[r2SCAN] (310) GaCdCuS3 surface (C2221): surface formation energy = 0.50 J/m²
[r2SCAN+rVV10] (100) ordered BeGe0.5Si0.5P2 surface (I-4): surface formation energy = 1.39 J/m²
[r2SCAN] Ir3Al (Imm2), (101) surface: surface formation energy = 2.35 J/m²
[r2SCAN] (10-11) ZrMgN2 surface (P3m1) (remark: may be polar): surface formation energy = 1.60 J/m²
[r2SCAN] (021) Al3Th2Si4 surface (Cmce): surface formation energy = 0.99 J/m²
[r2SCAN] Ag8Ga7SbO16 (P1), (100) surface: surface formation energy = 0.79 J/m²
[r2SCAN] (10-14) AlCdSbTe surface (R3m): surface formation energy = 0.58 J/m²
[r2SCAN] Rh2O3 (Pbcn), (001) surface: surface formation energy = 1.89 J/m²